Simulation summary

Cu4Al (No. 198) was studied in r²SCAN, from the optical spectrum, where its plasma frequency of the Drude term equals 3.96 eV.
FeCoB (Fmmm) was studied in r²SCAN, from the optical spectrum, where its plasma frequency of the Drude term equals 4.56 eV.
Ta3Ir4Al (No. 123) was studied in r²SCAN, from the optical spectrum, where its plasma frequency of the Drude term equals 4.47 eV.
Zr5Sn3O (No. 193) was studied in r²SCAN, from the optical spectrum, where its plasma frequency of the Drude term equals 2.84 eV.
Within r²SCAN+rVV10, from the optical spectrum, CdSn2Sb2 (No. 166) is found to have a plasma frequency of the Drude term of 5.99 eV.
Within r²SCAN, from the optical spectrum, Zr5Ga4 (No. 193) is found to have a plasma frequency of the Drude term of 2.63 eV.
Within r²SCAN, from the optical spectrum, Ba2CuGa (No. 160) is found to have a plasma frequency of the Drude term of 2.45 eV.
Bi4Sb3Te (No. 6) was studied in r²SCAN+rVV10, from the optical spectrum, where its plasma frequency of the Drude term equals 5.13 eV.
Rh2InSi (No. 59) was studied in r²SCAN, from the optical spectrum, where its plasma frequency of the Drude term equals 4.70 eV.
Within r²SCAN, from the optical spectrum, Ta2NbMoTe8 (No. 44) is found to have a plasma frequency of the Drude term of 2.17 eV.
Within r²SCAN, from the optical spectrum, Ruddlesden-Popper Sr3Mo2O7 (I4/mmm) is found to have a plasma frequency of the Drude term of 2.57 eV.
Rb2LaNb2O7 (No. 63) was studied in r²SCAN, from the optical spectrum, where its plasma frequency of the Drude term equals 2.38 eV.
Ir3Si (No. 140) was studied in r²SCAN, from the optical spectrum, where its plasma frequency of the Drude term equals 2.61 eV.
Pt7Cu5 (No. 25) was studied in r²SCAN, from the optical spectrum, where its plasma frequency of the Drude term equals 5.27 eV.
Ti2CN (No. 74) (wavelength: 633, thickness: 10) was studied in PBEsol, from the optical spectrum, where its plasma frequency of the Drude term equals 5.62 eV.
Ni2N (No. 123) was studied in r²SCAN+rVV10, from the optical spectrum, where its plasma frequency of the Drude term equals 5.03 eV.
HfNbN (No. 129) was studied in r²SCAN, from the optical spectrum, where its plasma frequency of the Drude term equals 4.56 eV.
Within r²SCAN+rVV10, from the optical spectrum, Zr8C4N3 (No. 12) is found to have a plasma frequency of the Drude term of 3.59 eV.
Within r²SCAN+rVV10, from the optical spectrum, C36 MgNi2 is found to have a plasma frequency of the Drude term of 3.48 eV.
Within r²SCAN, from the optical spectrum, K2Ag5In4 (Fmmm) is found to have a plasma frequency of the Drude term of 4.06 eV.
Within r²SCAN, from the optical spectrum, MgTa3Fe8 (No. 156) is found to have a plasma frequency of the Drude term of 2.72 eV.
tetragonal Mo2N was studied in r²SCAN, from the optical spectrum, where its plasma frequency of the Drude term equals 5.27 eV.
Within r²SCAN+rVV10, from the optical spectrum, TlNb6Te3S5 (No. 174) is found to have a plasma frequency of the Drude term of 1.96 eV.
Within r²SCAN, from the optical spectrum, YCu3O4 (No. 223) is found to have a plasma frequency of the Drude term of 1.07 eV.